Computed values

Task: estimate the r²SCAN result for the (10-1) surface of gadolinium phosphide GdP5 (P21/m) (top layer 2 P, then GdP2).
Answer: tensile surface stress averaged over directions 0.4 N/m

Task: estimate the r²SCAN result for the (010) surface of titanium selenide Ti2Se (Pnnm) (top layer Ti, then TiSe).
Answer: tensile surface stress averaged over directions 1.3 N/m

Q: What does r²SCAN give for the (001) surface of strontium copper oxide SrCu3O4 (Cmmm) (top layer half a layer of Sr, then Cu3O4)?
A: The tensile surface stress averaged over directions is -0.3 N/m.

Task: estimate the r²SCAN result for the (001) surface of yttrium copper sulfide YCuS2 (P212121) (top layer S, then YCu).
Answer: tensile surface stress averaged over directions 1.1 N/m

Task: estimate the r²SCAN result for the (001) surface of bismuth scandium sulfide BiSc3S6 (P21/m) (top layer Sc, then S).
Answer: tensile surface stress averaged over directions -0.6 N/m

Task: estimate the r²SCAN result for the (110) surface of lanthanum platinum oxide LaPtO3 (Pbcm) (top layer 2 O, then La).
Answer: tensile surface stress averaged over directions 0.0 N/m

Task: estimate the r²SCAN result for the (111) surface of dirhodium phosphide (Fm-3m) (top layer Rh, then P).
Answer: tensile surface stress averaged over directions 3.1 N/m

Task: estimate the r²SCAN+rVV10 result for the (011) surface of barium aluminum phosphide Ba3Al2P4 (Pnma) (top layer Ba, then P).
Answer: tensile surface stress averaged over directions 0.3 N/m